crystal  case  method  remark  energy cost of removal at the easiest site found, with any ligands abstracted from the surface [eV]
diamond(111), with one H on each top C atom, after replacing 9.1 H per nm² by F  removal of one surface atom as CF(g), surface area of 0.88 nm² per cell  r2SCAN+rVV10  not checked against measurements; an upper bound  9.65
S adsorbed on clean Si(100)-p(2×2) with tilted dimers, 6.8 atoms/nm²  removal of one surface atom as Si(g), surface area of 1.18 nm² per cell  RPBE//r2SCAN+rVV10  not checked against measurements; a rebuilt layer, which a real surface needn't reach; an upper bound  5.23
SrTiO3(001) (tetragonal, TiO2-terminated), bare before adsorption of 5.0 HCl per nm²  removal of one surface atom as H2O(g), surface area of 1.21 nm² per cell  HSE06//r2SCAN+rVV10  not checked against measurements; a rebuilt layer, which a real surface needn't reach; an upper bound  1.11
β-Si3N4(10-10) (4.5 NH2 nm⁻², 4.5 NH nm⁻²) covered with 0.8 nm⁻² of adsorbed HCl  removal of one surface atom as NH3(g), surface area of 1.32 nm² per cell  RPBE//r2SCAN+rVV10  not checked against measurements; an upper bound  0.93